## α-germanium, point defect Ag_Ge, at the measured lattice, charge -2, spin 1/2, about Cs symmetry, nucleus: Ge with 4 Ge at 2.44 to 2.46 Å, 2.44 Å from the atom with the most spin, mean of 2 alike
DD-PBE0 on HSE06 geometries results
remark: probably depends on the cell's size; sensitive to the k-mesh; the isotropic part lacks core polarization
⁷³Ge isotropic HF parameter a: -5.92 MHz
anisotropic ⁷³Ge hyperfine coupling constant b (A∥ = a + 2b): -1.38 MHz

## alpha-quartz GeO2 in P3121, Mg on Ge's site, charge +2, spin 2, about C1 symmetry, nucleus: Ge with 4 O at 1.72 to 1.82 Å, 4.24 Å from the atom with the most spin
PBEsol on HSE06 geometries results
remark: a lower, rearranged state exists; the ground state is unsure; another electronic state than HSE06's; the isotropic part lacks core polarization
⁷³Ge isotropic HF parameter a: 4.45 MHz
anisotropic ⁷³Ge hyperfine coupling constant b (A∥ = a + 2b): 0.04 MHz

## zinc blende Si0.5Ge0.5 in F-43m, No. 216, point defect Pd_Si, an ordered alloy, charge +1, spin 1/2, about C3v symmetry, nucleus: Ge with 4 Si at 2.40 Å, 3.86 Å from the atom with the most spin, mean of 3 alike
r²SCAN on HSE06 geometries results
remark: sensitive to the k-mesh; the isotropic part lacks core polarization
⁷³Ge isotropic HF parameter a: -9.36 MHz
anisotropic ⁷³Ge hyperfine coupling constant b (A∥ = a + 2b): -1.92 MHz